DFT results

DFT-r2SCAN gives the (001) surface of MnN (space group P4) (remark: on the second side of (001), with the saddle 0.28 eV below the gas) a barrier to splitting gaseous H2O in r2SCAN of 0.00 eV.

DFT-r2SCAN predicts that the (0001) Hf8In4N5 surface (space group R-3m, No. 166) (remark: on (0001), next to In) has a barrier to splitting gaseous H2O in r2SCAN of 0.78 eV, a barrier to splitting adsorbed H2O in r2SCAN of 1.04 eV, a transition-state energy for splitting H2O in r2SCAN of 0.78 eV and an energy of H2O's fragments side by side in r2SCAN of 0.00 eV.

DFT-r2SCAN predicts that the (112) surface of NiPt5GaAl (space group P4/mmm) (remark: on (112), with the saddle 0.15 eV below the gas) has a barrier to splitting gaseous H2O in r2SCAN of 0.00 eV.

DFT-r2SCAN gives the (01-15) surface of η-Hf3N2 (space group R-3m) (remark: on (01−15), with the saddle 0.67 eV below the gas) a barrier to splitting gaseous H2O in r2SCAN of 0.00 eV.

DFT-r2SCAN gives the (0001) Ru3Pt surface (space group R-3m, No. 166) (remark: on (0001), next to Pt) a barrier to splitting gaseous H2O in r2SCAN of 1.06 eV, a barrier to splitting adsorbed H2O in r2SCAN of 1.32 eV, a transition-state energy for splitting H2O in r2SCAN of 1.06 eV and an energy of H2O's fragments side by side in r2SCAN of 0.89 eV.

DFT-r2SCAN predicts that the (0001) surface of Ti9Au2C6Cl4 (space group P-31m) (remark: on (0001), next to Au) has a barrier to splitting gaseous H2O in r2SCAN of 2.01 eV, a barrier to splitting adsorbed H2O in r2SCAN of 2.35 eV and a transition-state energy for splitting H2O in r2SCAN of 2.01 eV.

DFT-r2SCAN gives the (001) Ni2Cu49Ge6 surface (space group Cm, No. 8) (remark: on the NiCuGe side of (001), next to Cu and Ni) a barrier to splitting gaseous H2O in r2SCAN of 0.06 eV, a barrier to splitting adsorbed H2O in r2SCAN of 0.68 eV, a transition-state energy for splitting H2O in r2SCAN of 0.06 eV and an energy of H2O's fragments side by side in r2SCAN of -1.06 eV.

DFT-r2SCAN gives the (001) Ta2WPt surface (space group P4/nmm, No. 129) (remark: on (001), next to Pt) a barrier to splitting gaseous H2O in r2SCAN of 0.26 eV, a barrier to splitting adsorbed H2O in r2SCAN of 0.76 eV, a transition-state energy for splitting H2O in r2SCAN of 0.26 eV and an energy of H2O's fragments side by side in r2SCAN of -0.57 eV.

DFT-r2SCAN predicts that the (001) Co10Ge3Si7 surface (space group P2_1, No. 4) (remark: on (001), O next to Ge, H to Co) has a barrier to splitting gaseous H2O in r2SCAN of 0.84 eV, a barrier to splitting adsorbed H2O in r2SCAN of 1.05 eV, a transition-state energy for splitting H2O in r2SCAN of 0.84 eV and an energy of H2O's fragments side by side in r2SCAN of 0.03 eV.

DFT-r2SCAN gives the (100) NbO-type WN surface (remark: on the WN2 side of (100), with the saddle 0.48 eV below the gas) a barrier to splitting gaseous H2O in r2SCAN of 0.00 eV.

DFT-r2SCAN predicts that the (010) Na2Ni3Ge5 surface (space group Ibam, No. 72) (remark: on (010), O next to Na, H to Ge, Na and Ni) has a barrier to splitting gaseous H2O in r2SCAN of 0.34 eV, a barrier to splitting adsorbed H2O in r2SCAN of 0.86 eV and a transition-state energy for splitting H2O in r2SCAN of 0.34 eV.

DFT-r2SCAN gives the (113) IrPt8Zn2Al surface (space group P4/mmm, No. 123) (remark: on (113), with the saddle 0.03 eV below the gas) a barrier to splitting gaseous H2O in r2SCAN of 0.00 eV.